Computed values

An O atom (bonded to 1 In, 2 Ga and 1 Zn; 3.29 Å from the defect) at interstitial H (charge +1; as a hydroxyl; nearest metals In at 2.6 Å, Zn at 2.6 Å, Ga at 2.7 Å, In at 2.8 Å and Zn at 2.8 Å) in amorphous InGaZnO4 of low density (5.24 g/cm³) was studied in LAK on r²SCAN geometries (remark: such values missed their lab check; a learned potential made the glass), where its NQCC C_Q for ¹⁷O equals 4.48 MHz.